Computed values

r2SCAN run on orthorhombic Co2GeNi2Si3V4 in Fmm2 (remark: doubtful: it includes the strain energy of another functional's geometry) finished: excess enthalpy over a mechanical mixture of P-4m2 V2CoNiSi2 and P-4m2 V2CoNiGe2 = -1.291 meV/atom